Crystal	Symmetry	Functional	Result
orthorhombic HgCoPu2O8	Cmmm, #65	r²SCAN+U	mean Bader charge (Hg) 1.15 e; mean Bader charge (Co) 1.48 e; mean Bader charge (Pu) 2.71 e; mean Bader charge (O) -1.01 e
trigonal AgMgI3	P-31m, #162	r²SCAN+rVV10	mean Bader charge (Ag) 0.31 e; mean Bader charge (Mg) 1.67 e; mean Bader charge (I) -0.66 e
orthorhombic ZrGeSi	Cmcm, #63	DFT-r2SCAN	states at the Fermi level 0.20 per eV per atom
monoclinic AgCuBr4	C2/c, #15	r²SCAN+U+rVV10	nearest neighbours (Cu–Br) 2.40 Å; nearest neighbours (Ag–Br) 2.57 Å